Relaxed structures from a DFT study of In on Zn's site at the Zn core of the 30° Shockley partial in ZnSe (F-43m)

They can include metastable forms and reference structures, such as a clean host or a free molecule. Learned potentials proposed many of the starting structures, and made any amorphous part.

The defect in the dipole's cell (InSe288Zn287, charge +1), relaxed in r2SCAN:
576
Lattice="21.4935 -19.6491 0.9503 20.2659 19.6491 -1.1305 0 0 16.0278" pbc="T T T"
Se 11.008 9.366 -0.537
Zn 27.239 10.268 -0.522
Se 27.238 12.693 -0.484
Se 15.691 6.108 -0.379
Zn 24.954 6.982 -0.411
Se 17.99 9.382 -0.378
Se 24.939 9.417 -0.429
Zn 13.334 10.149 -0.439
Zn 20.305 10.207 -0.376
Se 13.363 12.643 -0.438
Se 20.317 12.661 -0.354
Zn 15.703 13.446 -0.363
Zn 22.637 13.501 -0.386
Zn 22.719 3.691 -0.268
Se 22.665 6.134 -0.349
Zn 18.002 6.921 -0.345
Se 22.668 15.947 -0.317
Zn 18.101 16.762 -0.27
Se 25.238 -0.423 -0.07
Zn 20.606 0.409 -0.085
Zn 27.468 0.477 -0.1
Zn 13.694 0.386 -0.033
Se 16.163 -3.692 0.146
Zn 18.446 -2.865 0.084
Zn 25.408 -2.878 0.121
Se 27.843 -6.969 0.25
Se 30.077 -3.68 0.22
Se 13.919 -6.965 0.329
Zn 30.166 -6.235 0.326
Zn 11.546 -2.864 0.288
Zn 9.292 -6.142 0.541
Se 9.273 -3.729 0.614
In 32.545 -2.919 0.579
Se 37.243 -3.728 0.662
Zn 4.73 -2.85 0.748
Se 39.692 -0.427 0.806
Se 4.806 -0.402 0.854
Se 32.774 -0.3 0.855
Zn 37.431 0.436 0.858
Zn 2.545 0.428 0.952
Zn 9.392 0.274 1.05
Se 37.582 2.874 1.058
Zn 5.125 3.669 1.193
Zn 33.085 3.809 1.202
Se 33.068 6.217 1.269
Zn 30.69 0.71 1.435
Se 9.818 2.757 1.366
Zn 7.518 6.879 1.4
Se 30.751 3.06 1.458
Se 12.166 6.038 1.536
Zn 28.408 7.043 1.459
Se 28.408 9.461 1.469
Zn 26.088 13.515 1.534
Zn 12.172 3.524 1.59
Se 26.132 6.164 1.589
Zn 14.48 6.868 1.612
Se 14.496 9.352 1.573
Se 21.467 9.395 1.626
Zn 16.817 10.17 1.623
Zn 23.774 10.232 1.581
Se 16.843 12.642 1.64
Se 23.775 12.672 1.608
Se 16.956 2.848 1.724
Se 23.898 2.86 1.745
Zn 19.248 3.668 1.745
Zn 26.153 3.734 1.664
Se 19.187 6.121 1.664
Zn 21.488 6.947 1.653
Zn 19.172 13.472 1.655
Se 19.216 15.931 1.727
Zn 21.549 16.778 1.7
Se 21.784 -0.42 1.935
Se 28.691 -0.413 1.937
Zn 17.145 0.398 1.915
Zn 24.054 0.419 1.919
Se 14.88 -0.427 1.972
Se 24.252 -16.767 2.106
Zn 19.65 -15.938 2.133
Se 19.627 -3.683 2.097
Zn 14.972 -2.869 2.138
Zn 21.92 -2.87 2.086
Se 19.703 -13.491 2.207
Se 26.659 -13.509 2.225
Zn 22.03 -12.673 2.189
Se 22.04 -10.216 2.211
Zn 17.416 -9.386 2.248
Zn 24.361 -9.417 2.229
Se 17.384 -6.947 2.228
Se 24.348 -6.95 2.193
Zn 26.662 -6.165 2.246
Zn 19.686 -6.131 2.18
Se 26.617 -3.685 2.15
Zn 28.911 -2.886 2.243
Zn 15.127 -12.633 2.292
Se 29.015 -10.273 2.318
Se 15.105 -10.207 2.327
Zn 12.75 -6.132 2.334
Se 12.704 -3.715 2.285
Zn 31.335 -9.484 2.405
Se 31.348 -6.973 2.357
Zn 10.46 -9.379 2.481
Se 10.447 -6.961 2.528
Zn 33.695 -6.28 2.525
Zn 8.136 -2.822 2.628
Se 33.796 -3.752 2.689
Se 5.83 -3.708 2.735
Zn 36.174 -2.881 2.682
Se 36.244 -0.426 2.847
Zn 40.867 0.423 2.82
Se 1.379 -0.414 2.947
Zn 6.017 0.366 2.865
Se 8.226 -0.464 2.981
Zn 34.027 0.5 2.955
Zn 36.491 3.733 3.079
Se 6.263 2.839 3.197
Se 34.154 2.913 3.192
Zn 31.911 7.037 3.292
Zn 8.665 3.493 3.384
Se 8.671 6.026 3.407
Zn 29.544 3.849 3.483
Se 29.589 6.248 3.451
Zn 10.987 6.856 3.518
Se 11.005 9.355 3.47
Zn 27.239 10.268 3.486
Se 27.238 12.692 3.522
Se 13.434 2.796 3.633
Se 15.689 6.1 3.625
Zn 24.954 6.982 3.597
Se 17.989 9.379 3.629
Se 24.939 9.417 3.578
Zn 13.331 10.145 3.572
Zn 20.304 10.206 3.631
Se 13.364 12.633 3.585
Zn 15.699 13.445 3.645
Zn 22.636 13.5 3.621
Se 27.333 2.894 3.672
Zn 15.726 3.632 3.701
Zn 22.719 3.69 3.74
Se 22.665 6.134 3.658
Zn 17.998 6.917 3.659
Se 20.316 12.66 3.654
Se 22.669 15.946 3.692
Zn 18.098 16.76 3.743
Se 20.439 2.854 3.762
Se 11.441 -0.51 3.854
Se 18.325 -0.418 3.937
Se 25.243 -0.425 3.939
Zn 20.601 0.408 3.923
Zn 27.476 0.475 3.927
Zn 13.65 0.321 3.978
Se 20.77 -16.775 4.128
Zn 23.111 -15.949 4.113
Se 16.154 -3.686 4.15
Se 23.112 -3.685 4.103
Zn 18.44 -2.865 4.09
Zn 25.409 -2.882 4.139
Se 23.172 -13.49 4.189
Zn 18.572 -12.658 4.22
Zn 25.507 -12.691 4.222
Se 18.568 -10.214 4.247
Se 25.527 -10.22 4.237
Zn 20.883 -9.4 4.216
Se 20.86 -6.948 4.187
Zn 16.211 -6.123 4.233
Zn 23.168 -6.145 4.19
Se 30.203 -3.633 4.241
Se 16.249 -13.483 4.284
Zn 13.944 -9.383 4.34
Zn 27.856 -9.438 4.305
Se 13.915 -6.958 4.332
Se 27.86 -6.949 4.257
Zn 30.177 -6.15 4.345
Zn 11.563 -2.842 4.326
Se 11.628 -10.194 4.467
Zn 9.288 -6.128 4.552
Se 9.272 -3.721 4.611
Zn 32.526 -2.896 4.649
Se 37.247 -3.732 4.683
Zn 4.73 -2.851 4.758
Se 39.694 -0.429 4.812
Se 4.806 -0.403 4.877
Se 32.758 -0.412 4.873
Zn 37.43 0.424 4.876
Zn 2.545 0.427 4.965
Se 37.585 2.867 5.068
Zn 5.114 3.675 5.185
Zn 33.08 3.815 5.222
Se 33.067 6.222 5.279
Zn 30.73 0.69 5.418
Se 9.898 2.764 5.439
Zn 7.512 6.898 5.376
Se 30.753 3.048 5.463
Se 12.185 6.082 5.542
Zn 28.408 7.043 5.469
Se 28.407 9.461 5.477
Zn 26.095 13.521 5.539
Zn 12.206 3.596 5.588
Se 26.131 6.163 5.596
Zn 14.501 6.887 5.618
Se 14.504 9.364 5.583
Se 21.469 9.397 5.632
Zn 16.823 10.179 5.63
Zn 23.776 10.236 5.588
Se 16.845 12.646 5.649
Se 23.781 12.677 5.615
Se 16.951 2.848 5.727
Zn 26.154 3.733 5.671
Se 19.185 6.122 5.671
Zn 21.487 6.948 5.659
Zn 19.172 13.473 5.662
Se 19.218 15.93 5.736
Zn 21.548 16.779 5.708
Zn 10.276 0.274 5.766
Se 23.898 2.859 5.752
Zn 19.244 3.668 5.751
Se 21.784 -0.42 5.94
Se 28.707 -0.406 5.944
Zn 17.145 0.4 5.928
Zn 24.055 0.418 5.924
Se 14.882 -0.431 5.989
Se 24.246 -16.767 6.114
Zn 19.651 -15.94 6.142
Se 19.626 -3.683 6.101
Zn 21.919 -2.87 6.092
Se 19.704 -13.492 6.215
Se 26.656 -13.503 6.226
Zn 22.031 -12.673 6.197
Se 22.043 -10.216 6.219
Zn 24.364 -9.414 6.237
Se 17.383 -6.946 6.233
Se 24.354 -6.947 6.2
Zn 19.686 -6.131 6.186
Se 26.637 -3.679 6.154
Zn 14.981 -2.869 6.156
Zn 28.948 -2.892 6.205
Zn 15.126 -12.631 6.3
Se 29.016 -10.26 6.316
Se 15.104 -10.204 6.333
Zn 17.416 -9.385 6.255
Zn 26.668 -6.158 6.25
Zn 12.752 -6.146 6.349
Se 12.715 -3.729 6.302
Zn 31.338 -9.466 6.408
Se 31.353 -6.964 6.356
Zn 10.46 -9.383 6.487
Se 10.447 -6.966 6.532
Zn 33.686 -6.2 6.526
Se 33.742 -3.71 6.599
Zn 8.167 -2.855 6.646
Se 5.846 -3.697 6.742
Zn 36.099 -2.898 6.682
Zn 40.862 0.422 6.829
Se 8.215 -0.437 6.905
Se 36.233 -0.434 6.853
Zn 5.985 0.441 6.873
Zn 33.997 0.473 6.905
Se 1.373 -0.413 6.955
Zn 36.482 3.726 7.083
Se 6.276 2.883 7.193
Se 34.152 2.894 7.194
Zn 31.909 7.038 7.302
Zn 8.674 3.614 7.37
Se 8.666 6.098 7.401
Zn 29.548 3.841 7.484
Se 29.59 6.243 7.457
Zn 11 6.872 7.531
Se 11.008 9.369 7.477
Zn 27.239 10.269 7.493
Se 27.238 12.693 7.53
Se 13.445 2.826 7.638
Se 15.693 6.106 7.635
Zn 24.954 6.983 7.602
Se 17.991 9.381 7.636
Se 24.939 9.418 7.585
Zn 13.331 10.165 7.575
Zn 20.306 10.206 7.638
Se 13.36 12.648 7.578
Zn 22.637 13.5 7.628
Se 27.333 2.894 7.678
Zn 15.747 3.642 7.715
Zn 22.718 3.691 7.746
Se 22.665 6.135 7.664
Zn 18.002 6.92 7.669
Se 20.318 12.66 7.66
Zn 15.692 13.454 7.65
Se 22.672 15.947 7.696
Zn 18.086 16.76 7.744
Se 20.438 2.855 7.768
Se 11.451 -0.465 7.936
Se 18.331 -0.419 7.944
Se 25.245 -0.423 7.944
Zn 20.605 0.409 7.929
Zn 27.48 0.474 7.92
Zn 13.694 0.386 7.981
Se 20.771 -16.776 8.137
Zn 23.112 -15.948 8.123
Se 23.116 -3.684 8.107
Zn 18.445 -2.865 8.098
Zn 25.417 -2.88 8.134
Se 23.175 -13.49 8.197
Zn 18.569 -12.66 8.226
Zn 25.513 -12.693 8.231
Se 25.53 -10.222 8.244
Zn 20.883 -9.4 8.222
Se 20.86 -6.947 8.193
Zn 16.214 -6.128 8.24
Zn 23.169 -6.143 8.194
Se 16.162 -3.692 8.16
Se 30.203 -3.632 8.239
Se 16.247 -13.487 8.29
Se 18.567 -10.215 8.253
Zn 13.944 -9.389 8.348
Zn 27.86 -9.444 8.313
Se 13.919 -6.965 8.343
Se 27.863 -6.954 8.263
Zn 30.179 -6.142 8.337
Zn 11.546 -2.864 8.302
Se 11.626 -10.194 8.476
Zn 9.292 -6.142 8.555
Se 9.273 -3.729 8.628
Zn 32.548 -2.914 8.587
Se 37.238 -3.726 8.674
Zn 4.732 -2.85 8.761
Se 39.689 -0.429 8.819
Se 4.808 -0.402 8.868
Se 32.76 -0.419 8.87
Zn 37.42 0.42 8.87
Zn 2.547 0.429 8.966
Zn 9.392 0.274 9.064
Se 37.582 2.865 9.072
Zn 5.126 3.671 9.207
Zn 33.081 3.807 9.218
Se 33.067 6.216 9.285
Zn 30.735 0.681 9.416
Se 9.818 2.758 9.38
Zn 7.519 6.885 9.413
Se 30.753 3.041 9.467
Se 12.166 6.038 9.548
Zn 28.409 7.043 9.473
Se 28.408 9.461 9.484
Zn 26.088 13.516 9.548
Zn 12.172 3.525 9.604
Se 26.131 6.166 9.602
Zn 14.48 6.869 9.624
Se 14.498 9.351 9.581
Se 21.468 9.395 9.64
Zn 16.817 10.172 9.635
Zn 23.774 10.232 9.596
Se 23.776 12.672 9.623
Se 16.956 2.848 9.738
Zn 26.153 3.736 9.674
Se 19.187 6.121 9.678
Zn 21.488 6.947 9.667
Se 16.844 12.642 9.65
Zn 19.171 13.471 9.667
Se 19.219 15.929 9.734
Zn 21.551 16.778 9.712
Se 23.898 2.86 9.758
Zn 19.248 3.668 9.759
Se 21.784 -0.419 9.947
Se 28.707 -0.405 9.947
Zn 17.145 0.398 9.929
Zn 24.056 0.419 9.927
Se 14.88 -0.427 9.986
Se 24.253 -16.767 10.12
Zn 19.646 -15.941 10.147
Se 19.626 -3.683 10.11
Zn 21.919 -2.87 10.095
Se 19.703 -13.493 10.221
Se 26.66 -13.507 10.238
Zn 22.029 -12.673 10.203
Se 22.042 -10.216 10.224
Zn 24.363 -9.414 10.24
Se 17.384 -6.947 10.242
Se 24.353 -6.947 10.205
Zn 26.667 -6.156 10.246
Zn 19.686 -6.131 10.193
Se 26.633 -3.678 10.157
Zn 14.972 -2.869 10.152
Zn 28.944 -2.89 10.183
Zn 15.125 -12.634 10.306
Se 29.018 -10.268 10.33
Se 15.105 -10.207 10.341
Zn 17.416 -9.386 10.262
Zn 12.75 -6.132 10.348
Se 12.704 -3.715 10.299
Zn 31.336 -9.462 10.413
Se 31.352 -6.962 10.359
Zn 10.459 -9.378 10.495
Se 10.446 -6.96 10.543
Zn 33.686 -6.199 10.518
Se 33.743 -3.708 10.579
Zn 8.137 -2.822 10.642
Se 5.831 -3.707 10.749
Zn 36.099 -2.898 10.673
Zn 40.866 0.421 10.829
Se 36.233 -0.435 10.859
Zn 6.018 0.366 10.879
Zn 33.996 0.472 10.879
Se 8.227 -0.464 10.995
Se 1.38 -0.414 10.96
Zn 36.48 3.724 11.085
Se 6.264 2.839 11.21
Se 34.151 2.89 11.198
Zn 31.909 7.038 11.303
Zn 8.665 3.493 11.397
Se 8.672 6.026 11.419
Zn 29.549 3.841 11.483
Se 29.59 6.243 11.463
Zn 10.988 6.857 11.529
Se 11.005 9.357 11.477
Zn 27.239 10.268 11.5
Se 27.238 12.692 11.537
Se 13.434 2.796 11.646
Se 15.689 6.1 11.638
Zn 24.954 6.982 11.61
Se 17.989 9.379 11.642
Se 24.939 9.417 11.592
Zn 13.331 10.148 11.573
Zn 20.304 10.206 11.645
Se 13.365 12.636 11.568
Zn 22.636 13.5 11.635
Se 27.333 2.899 11.683
Zn 15.726 3.632 11.715
Se 22.665 6.134 11.672
Zn 17.999 6.917 11.673
Se 20.317 12.66 11.667
Zn 15.699 13.445 11.653
Se 22.669 15.947 11.706
Zn 18.099 16.76 11.743
Se 20.439 2.854 11.776
Zn 22.719 3.69 11.753
Se 11.442 -0.51 11.868
Se 25.243 -0.423 11.95
Zn 20.601 0.408 11.935
Zn 27.475 0.479 11.911
Se 18.325 -0.418 11.951
Zn 13.65 0.321 11.992
Se 20.771 -16.777 12.141
Zn 23.111 -15.949 12.126
Se 23.11 -3.686 12.112
Zn 18.441 -2.865 12.104
Zn 25.407 -2.881 12.13
Se 23.172 -13.49 12.203
Zn 18.569 -12.661 12.232
Zn 25.507 -12.691 12.235
Se 25.527 -10.22 12.25
Zn 20.882 -9.402 12.228
Se 20.86 -6.949 12.2
Zn 16.211 -6.123 12.246
Zn 23.168 -6.145 12.199
Se 16.154 -3.686 12.164
Se 30.195 -3.633 12.237
Se 16.247 -13.489 12.296
Se 18.567 -10.217 12.26
Zn 27.855 -9.439 12.314
Se 13.915 -6.958 12.346
Se 27.859 -6.949 12.266
Zn 30.175 -6.149 12.333
Zn 11.563 -2.842 12.34
Zn 13.943 -9.383 12.352
Se 11.627 -10.194 12.48
Zn 32.529 -2.895 12.527
Zn 9.288 -6.128 12.566
Se 9.272 -3.721 12.626
Se 37.248 -3.731 12.665
Zn 4.73 -2.851 12.772
Se 39.694 -0.429 12.823
Se 4.806 -0.403 12.891
Se 32.759 -0.416 12.868
Zn 37.429 0.425 12.864
Zn 2.545 0.427 12.977
Se 37.584 2.866 13.076
Zn 5.113 3.673 13.199
Zn 33.08 3.814 13.214
Se 33.066 6.221 13.29
Zn 30.733 0.688 13.412
Zn 7.511 6.893 13.388
Se 9.898 2.764 13.452
Se 30.753 3.045 13.473
Zn 28.409 7.042 13.479
Se 28.408 9.459 13.491
Zn 12.206 3.596 13.602
Se 12.185 6.082 13.554
Se 26.132 6.164 13.61
Zn 14.501 6.888 13.63
Se 14.502 9.366 13.59
Se 21.469 9.397 13.647
Zn 16.823 10.178 13.642
Zn 23.776 10.236 13.602
Se 23.78 12.677 13.63
Zn 26.095 13.521 13.553
Se 16.951 2.849 13.742
Zn 26.154 3.734 13.682
Se 19.185 6.122 13.685
Zn 21.487 6.948 13.673
Se 16.845 12.647 13.659
Zn 19.173 13.474 13.675
Se 19.214 15.932 13.744
Zn 21.547 16.779 13.72
Zn 10.276 0.274 13.78
Se 23.898 2.86 13.766
Zn 19.244 3.668 13.765
Zn 17.145 0.4 13.941
Zn 24.054 0.419 13.932
Se 14.882 -0.43 14.003
Se 21.784 -0.42 13.953
Se 28.702 -0.391 13.952
Se 24.245 -16.768 14.127
Se 19.626 -3.684 14.115
Zn 21.919 -2.87 14.103
Zn 28.896 -2.862 14.129
Zn 19.65 -15.941 14.152
Se 19.703 -13.493 14.228
Se 26.655 -13.505 14.239
Zn 22.03 -12.675 14.21
Se 22.041 -10.217 14.232
Zn 24.361 -9.418 14.248
Se 24.349 -6.95 14.213
Se 17.383 -6.946 14.246
Zn 19.686 -6.131 14.199
Se 26.614 -3.685 14.163
Zn 14.981 -2.869 14.17
Zn 15.126 -12.631 14.309
Se 29.013 -10.264 14.328
Se 15.104 -10.205 14.346
Zn 17.415 -9.386 14.267
Zn 26.663 -6.167 14.252
Se 12.716 -3.729 14.317
Zn 31.337 -9.484 14.417
Se 31.348 -6.973 14.361
Zn 12.753 -6.146 14.362
Zn 10.46 -9.383 14.501
Se 10.447 -6.966 14.546
Zn 33.693 -6.275 14.519
Se 33.798 -3.746 14.495
Zn 8.167 -2.855 14.661
Zn 36.175 -2.883 14.675
Se 5.845 -3.697 14.756
Zn 40.862 0.423 14.838
Zn 34.028 0.503 14.83
Se 8.215 -0.437 14.92
Se 36.246 -0.429 14.865
Zn 5.984 0.44 14.887
Se 1.373 -0.413 14.968
Zn 36.489 3.732 15.09
Se 6.275 2.882 15.207
Se 34.155 2.905 15.198
Zn 31.91 7.037 15.312
Zn 8.673 3.612 15.384
Se 8.665 6.097 15.415
Zn 29.547 3.843 15.489
Se 29.59 6.244 15.47
Zn 11 6.866 15.545
Se 13.445 2.827 15.652
Se 27.334 2.895 15.693
Zn 15.746 3.643 15.729
Se 20.438 2.855 15.782
Se 11.452 -0.464 15.95
Se 18.331 -0.419 15.958
Se 20.769 -16.776 16.149
Zn 23.111 -15.95 16.136
Se 23.112 -3.685 16.122
Se 23.172 -13.492 16.211
Zn 18.571 -12.659 16.239
Zn 25.51 -12.7 16.245
Zn 20.882 -9.4 16.235
Se 20.859 -6.948 16.207
Zn 23.167 -6.145 16.208
Se 16.248 -13.483 16.302
Se 18.567 -10.214 16.266
Se 25.522 -10.229 16.258
Zn 27.852 -9.464 16.327
Zn 16.214 -6.129 16.253
Zn 13.944 -9.389 16.361
Se 11.627 -10.195 16.489
